## reaction CN* → C* + N* on N/Ti-terminated TiN(100)
harmonic transition-state theory on rev-vdW-DF2 results
remark: this method missed its lab check on barriers; a much lower path may exist
log10(kf/s⁻¹) at 200 °C: -24.1
log10(kf/s⁻¹) at 300 °C: -17.8
log10(kf/s⁻¹) at 400 °C: -13.3
log10 of the site-normalized backward rate constant in s⁻¹ at unit coverages, 300 °C: 6.5

## Si-N bond-breaking reaction in wet etching of silicon nitride by aqueous F⁻ (cluster model Si(NH2)3-NHSi(OH)3), 3 further explicit waters, etchant at 1 mol/L, associative path
r2SCAN-D4/SMD//B3LYP-D4 results
remark: this method missed its lab check; the change with temperature is unreliable; ωB97M-V's Si-N barriers are far below those from measured etch rates
lg(k/s⁻¹) per bond from Eyring theory at 80 °C and c(etchant) = 1 mol/L: 4.7